crystal  symmetry  case  theory  result
HfCu₂Al  Fm-3m, cubic  constrained to the TiCu₂Al lattice  PBEsol  density of states within about 0.2 eV of the Fermi level 0.280 states/eV per atom; mean Fermi velocity 7.944 10⁵ m/s; shear modulus (Hill average) 74.13 GPa; Young's modulus (Hill average) 199.3 GPa; elastic constant C11 271.2 GPa; elastic constant C12 183.6 GPa
rock salt tantalum monocarbide  -  pressure: 4 GPa  LDA  density of states within about 0.2 eV of the Fermi level 0.305 states/eV per atom; mean Fermi velocity 9.745 10⁵ m/s
Zn₃NSb  Pm-3m, cubic  -  PBE+D3(BJ)  density of states within about 0.2 eV of the Fermi level 0.241 states/eV per atom
ThCr2Si2-type SrCo₂Si₂  -  constrained to the LaCo₂Si₂ lattice  LAK  density of states within about 0.2 eV of the Fermi level 0.335 states/eV per atom
L12 scandium trialuminide  -  -  PBEsol  density of states within about 0.2 eV of the Fermi level 0.316 states/eV per atom; Drude plasma energy (mean over directions) 5.751 eV; resistivity times mean free path, ρλ (mean over directions) 13.14 10⁻¹⁶ Ω m²
TiTaCu₂  P-6m2, hexagonal  -  r2SCAN+SOC  density of states within about 0.2 eV of the Fermi level 0.968 states/eV per atom
B2 ScAg  Pm-3m  -  r²SCAN  density of states within about 0.2 eV of the Fermi level 0.715 states/eV per atom; mean Fermi velocity 5.260 10⁵ m/s; Drude plasma energy (mean over directions) 5.382 eV; resistivity times mean free path, ρλ (mean over directions) 9.853 10⁻¹⁶ Ω m²
ordered Hf₀.₂₅Zr₀.₂₅Ti₀.₅N  P4/mmm, tetragonal  -  PBE  density of states within about 0.2 eV of the Fermi level 0.413 states/eV per atom
tantalum diarsenide  I4/mmm, tetragonal  -  r²SCAN  density of states within about 0.2 eV of the Fermi level 0.408 states/eV per atom; mean Fermi velocity 9.523 10⁵ m/s
Mg₂Ni₃N  R-3m, rhombohedral  -  r²SCAN  density of states within about 0.2 eV of the Fermi level 0.504 states/eV per atom; shear modulus (Hill average) 53.45 GPa; Young's modulus (Hill average) 142.5 GPa; elastic constant C11 240.5 GPa; elastic constant C12 108.2 GPa; elastic constant C13 85.30 GPa
B2 MgAg  Pm-3m, cubic  -  r²SCAN  density of states within about 0.2 eV of the Fermi level 0.276 states/eV per atom; mean Fermi velocity 13.37 10⁵ m/s; Drude plasma energy (mean over directions) 8.609 eV; resistivity times mean free path, ρλ (mean over directions) 9.302 10⁻¹⁶ Ω m²
WMoSi  R3m  -  PBEsol  density of states within about 0.2 eV of the Fermi level 1.046 states/eV per atom; mean Fermi velocity 3.852 10⁵ m/s; Drude plasma energy (mean over directions) 5.861 eV; Drude plasma energy (in the basal plane) 5.932 eV; Drude plasma energy (along c) 5.714 eV; resistivity times mean free path, ρλ (mean over directions) 6.399 10⁻¹⁶ Ω m²